monoclinic Ra₈Ga₈O₁₉ (space group No. 12) by r2SCAN => density 7.65 g/cm^3, energy relative to competing phases 153 meV per atom, cohesive energy 4.82 eV atom⁻¹
MnAlSnO5 (space group Pnnm) by r2SCAN+U => density 4.28 g/cm^3, energy relative to competing phases 172 meV per atom
orthorhombic calcium pyroantimonate (space group No. 74) by r2SCAN+U => density 5.17 g/cm^3, energy relative to competing phases -81 meV per atom
rhombohedral ordered In₁.₅Ga₀.₅O₃ (space group No. 148) by r2SCAN+rVV10 => density 7.00 g/cm^3, energy relative to competing phases 18 meV per atom, cohesive energy 4.76 eV atom⁻¹